DFT results

crystal; space group; system; functional; remark; result
orthorhombic NbIr; Pmma, No. 51; Au at the Nb position (AuNb) (site 2 of 2), 1 in every 12 substituted; PBEsol; -; density of states within about 0.4 eV of the Fermi energy 0.757 states/eV per atom
trigonal Pt2Al3; P-3m1, No. 164; Ta at the Al position (TaAl) (6-fold site), 1 in every 18 substituted; HISS; -; density of states within about 0.4 eV of the Fermi energy 0.171 states/eV per atom
C15 TaV2; Fd-3m, No. 227; -; PBEsol; -; density of states within about 0.4 eV of the Fermi energy 1.321 states/eV per atom
triclinic PdGaF6; P-1, No. 2; neutral F vacancy (VF) (site 2 of 3), 32-atom supercell; r2SCAN+D3(BJ); -; density of states within about 0.4 eV of the Fermi energy 0.371 states/eV per atom
Sc5Ge3; P63/mcm; -; HSE06; -; density of states within about 0.4 eV of the Fermi energy 0.419 states/eV per atom
SrIrGe3; I4mm; neutral Ir vacancy, 25-atom cell; PBEsol; -; density of states within about 0.4 eV of the Fermi energy 0.370 states/eV per atom
rhombohedral TiTaCN; R3m, No. 160; O at the C position (OC), 1 in every 7 substituted; r²SCAN; -; density of states within about 0.4 eV of the Fermi energy 0.360 states/eV per atom
tetragonal SnTe3; P4/mmm, No. 123; -; optB86b-vdW; -; density of states within about 0.4 eV of the Fermi energy 0.480 states/eV per atom
hexagonal BaCuSi; P-6m2, No. 187; Mn at the Cu position (MnCu), 1 in every 12 substituted; r²SCAN; -; "density of states within about 0.4 eV of the Fermi energy 0.674 states/eV per atom; spin polarization near E_F 6.27 %; total spin magnetic moment of the cell 4.531 Bohr magnetons; maximum local spin moment 4.021 Bohr magnetons"
NbAu2; P6/mmm; Co substituting for Au, 1 in 18; r²SCAN; -; density of states within about 0.4 eV of the Fermi energy 0.375 states/eV per atom
cubic CaFe4Sb12; Im-3, No. 204; Ge at the Sb position (GeSb), 1 in every 24 substituted; PBEsol; -; "density of states within about 0.4 eV of the Fermi energy 0.710 states/eV per atom; spin polarization near E_F -46.82 %; total spin magnetic moment of the cell 4.789 Bohr magnetons; maximum local spin moment 0.707 Bohr magnetons"
HfZrTi4N6; P3m1; -; LDA; -; density of states within about 0.4 eV of the Fermi energy 0.397 states/eV per atom
monoclinic Ru5Rh2Al7; P2/m, No. 10; -; LDA; -; density of states within about 0.4 eV of the Fermi energy 0.613 states/eV per atom
tetragonal MoGaO4; I41md, No. 109; -; PBEsol; doubtful: the moment doesn't fit the electron count, so bands are partly filled on this k-mesh; "density of states within about 0.4 eV of the Fermi energy 0.399 states/eV per atom; spin polarization near E_F 41.19 %; maximum local spin moment 0.515 Bohr magnetons"
hexagonal SrNb6Sn6; P6/mmm, No. 191; -; LDA; -; density of states within about 0.4 eV of the Fermi energy 0.580 states/eV per atom
AlB2-type TaB2; P6/mmm; Nb substituting for Ta, 1 in 8; PBEsol; -; density of states within about 0.4 eV of the Fermi energy 0.310 states/eV per atom
cubic Cr2Ru; Fd-3m, No. 227; neutral Ru vacancy (VRu), 24-atom supercell; r²SCAN; -; density of states within about 0.4 eV of the Fermi energy 0.830 states/eV per atom
tetragonal BaMg2PtAu; I4mm, No. 107; neutral Pt antisite on the Au site (PtAu), 25-atom supercell; HISS; -; density of states within about 0.4 eV of the Fermi energy 0.335 states/eV per atom
trigonal Sc3Au2CuZn3; P31m, No. 157; neutral Au vacancy (VAu), 27-atom supercell; BLYP; -; density of states within about 0.4 eV of the Fermi energy 0.711 states/eV per atom
tetragonal IrRhNi2; I-4m2, No. 119; Pd at the Rh position (PdRh), 1 in every 9 substituted; r²SCAN; -; density of states within about 0.4 eV of the Fermi energy 1.311 states/eV per atom
rhombohedral ZrCo3B2; R-3m, No. 166; Ti at the Zr position (TiZr) (site 1 of 2), 1 in every 6 substituted; LDA; -; density of states within about 0.4 eV of the Fermi energy 0.589 states/eV per atom
WC-type niobium(III) nitride; P-6m2, No. 187; Sb at the Nb position (SbNb), 1 in every 18 substituted; PBEsol; -; density of states within about 0.4 eV of the Fermi energy 0.099 states/eV per atom
trigonal SrInAlGe2; P3m1, No. 156; Tl at the Al position (TlAl), 1 in every 9 substituted; HSE06; -; density of states within about 0.4 eV of the Fermi energy 0.093 states/eV per atom
Sc5N4; R-3m; neutral Sc vacancy (site 1 of 3), 36-atom cell; r²SCAN; -; density of states within about 0.4 eV of the Fermi energy 0.246 states/eV per atom